Simulation summary

We ran r²SCAN+rVV10 on Al-doped wurtzite Ga0.75Sc0.25N with Al on 16.7% of cation sites (stress-free, one quasi-random Ga28Sc12Al8N48 cell) and found that its mean atomic charge of Ga from Bader analysis is 1.64 e, its mean atomic charge of Al from Bader analysis is 2.49 e, its mean atomic charge of Sc from Bader analysis is 1.89 e and its mean atomic charge of N from Bader analysis is -1.85 e.
When Y-substituted GaN in the layered hexagonal phase, kept flat, with Y at 33.3% cation-site occupancy (clamped to the wurtzite phase's (0001) plane at 0% biaxial strain, one quasi-random Ga32Y16N48 cell) is calculated with r²SCAN+rVV10, the mean atomic charge of Ga from Bader analysis is 1.62 e, the mean atomic charge of Y from Bader analysis is 1.98 e and the mean atomic charge of N from Bader analysis is -1.74 e.
We ran r²SCAN+rVV10 on B-doped wurtzite Ga0.75Sc0.25N with B on 2.08% of cation sites (stress-free, one quasi-random Ga35Sc12BN48 cell) and found that its mean atomic charge of Ga from Bader analysis is 1.65 e, its mean atomic charge of Sc from Bader analysis is 1.89 e, its mean atomic charge of B from Bader analysis is 2.19 e and its mean atomic charge of N from Bader analysis is -1.72 e.
We ran r²SCAN+rVV10 on GaN:Zn,Mo (6.25 and 2.08 cat%, respectively), layered hexagonal structure with the layers fixed flat (stress-free, one quasi-random Ga44Zn3MoN48 cell) and found that its mean atomic charge of Ga from Bader analysis is 1.70 e, its mean atomic charge of Zn from Bader analysis is 1.14 e, its mean atomic charge of Mo from Bader analysis is 2.28 e and its mean atomic charge of N from Bader analysis is -1.68 e.
We ran r²SCAN+rVV10 on layered hexagonal (held flat) GaN with B on 20.8% of the cation sites (stress-free, one quasi-random Ga38B10N48 cell) and found that its mean atomic charge of Ga from Bader analysis is 1.67 e, its mean atomic charge of B from Bader analysis is 2.27 e and its mean atomic charge of N from Bader analysis is -1.80 e.
When layered hexagonal (held flat) GaN with Ca on 16.7% of the cation sites and Ta on 8.33% of the cation sites (stress-free, one quasi-random Ga36Ca8Ta4N48 cell) is calculated with r²SCAN+rVV10, the mean atomic charge of Ga from Bader analysis is 1.66 e, the mean atomic charge of Ca from Bader analysis is 1.43 e, the mean atomic charge of Ta from Bader analysis is 2.52 e and the mean atomic charge of N from Bader analysis is -1.69 e.
We ran r²SCAN+rVV10 on GaN:Zn,Si (8.33 and 8.33 cat%, respectively), layered hexagonal structure with the layers fixed flat (stress-free, one quasi-random Ga40Zn4Si4N48 cell) and found that its mean atomic charge of Ga from Bader analysis is 1.70 e, its mean atomic charge of Zn from Bader analysis is 1.14 e, its mean atomic charge of Si from Bader analysis is 3.12 e and its mean atomic charge of N from Bader analysis is -1.77 e.
We ran r²SCAN+rVV10 on wurtzite-type GaN with magnesium substituted on 25% and hafnium on 25% of the cation sites (stress-free, one quasi-random Ga24Mg12Hf12N48 cell) and found that its mean atomic charge of Ga from Bader analysis is 1.64 e, its mean atomic charge of Mg from Bader analysis is 1.70 e, its mean atomic charge of Hf from Bader analysis is 2.32 e and its mean atomic charge of N from Bader analysis is -1.82 e.
We ran r²SCAN+rVV10 on B-doped wurtzite GaN with B on 8.33% of cation sites ((0001) film at 0% biaxial strain, one quasi-random Ga44B4N48 cell) and found that its mean atomic charge of Ga from Bader analysis is 1.66 e, its mean atomic charge of B from Bader analysis is 2.20 e and its mean atomic charge of N from Bader analysis is -1.71 e.
We ran r²SCAN+rVV10 on NaCl-type GaN with magnesium substituting for 2.08% of the cations and oxygen for 2.08% of the anions (stress-free, one quasi-random Ga47MgN47O cell) and found that its mean atomic charge of Ga from Bader analysis is 1.77 e, its mean atomic charge of Mg from Bader analysis is 1.73 e, its mean atomic charge of N from Bader analysis is -1.77 e and its mean atomic charge of O from Bader analysis is -1.45 e.
When monoclinic (P21/c) ZrO2 where Ga occupies 3.12% of the cation sites and F occupies 1.56% of the anion sites (stress-free, one quasi-random Zr31GaO63F cell) is calculated with r²SCAN+rVV10, the mean atomic charge of Ga from Bader analysis is 2.03 e, the mean atomic charge of Zr from Bader analysis is 2.68 e, the mean atomic charge of O from Bader analysis is -1.34 e and the mean atomic charge of F from Bader analysis is -0.80 e.
When zb-GaN with 12.5% of the cations replaced by Mg and 4.17% of the N sites left vacant for charge compensation (stress-free, one quasi-random Ga42Mg6N46 cell) is calculated with r²SCAN+rVV10, the mean atomic charge of Ga from Bader analysis is 1.62 e, the mean atomic charge of Mg from Bader analysis is 1.67 e and the mean atomic charge of N from Bader analysis is -1.70 e.